## a-HfO₂ with a surface OH coverage of 6.7 per nm², reaction OH* + BuCCH → C6H9* + H2O (BuCCH = 1-hexyne), 1.19 nm² cell
r2SCAN+rVV10 results
remark: one patch of a glass that a learned potential made
length of the new Hf-C bond in the product: 2.25 Å